Computed values

Q: What does HSE give for Ge on Al's site next to Sc on Al's site in wurtzite AlN (space group P63mc) (charge 0, spin 1/2, about C1 symmetry, nucleus: Al with 4 N at 1.88 to 1.90 Å, 5.23 Å from the atom with the most spin) (remark: this charge is never the stable one)?
A: The quadrupole coupling eQVzz/h of ²⁷Al is 1.81 MHz, the field-gradient asymmetry η is 0.48, the net spin on the atom (in its Voronoi cell) is 0.004 electrons, the net s spin on the atom (in its PAW sphere) is 0.002 electrons and the net p spin on the atom (in its PAW sphere) is 0.001 electrons.